Calculated properties

Calculations on Rb2H2SSe in #6 with rSCAN (remark: doubtful: it includes the strain energy of another functional's geometry) yield an energy of formation of -0.85 eV/atom.